Calculated properties

Crystal & Symmetry & Case & Theory & Remark & Calculated energy band gap [eV] & observed \\
\hline
RhAsS & Pca2_1 & - & PBEsol+DMFT & - & 1.45 & RhAsS (phase not stated): band gap 1.2 eV \\
KGaPo2 & I4/mcm & - & HSE12 & - & 1.18 & - \\
NiAuSn2 & Pmmn & (001)-oriented surface, 9.0 Å thick & DFT-HSE06 & - & 0.00 & - \\
Zn2OSe & I-42d & - & DFT-HSE06 & - & 1.77 & - \\
Zn4AlIn3N4O4 & P1 & - & DFT-HSE06 & - & 1.88 & - \\
Y2CrMnO6 & P2_1/c & (010)-oriented surface, 11.3 Å thick & r²SCAN+rVV10 & not the ground state & 0.76 & - \\
HgTeCl & P-1 & ultrathin sheet, 1L & rVV10 & - & 1.12 & - \\
Sc2RuIr & Fm-3m & (110)-oriented surface, 6.7 Å thick & DFT (LDA) & - & 0.00 & - \\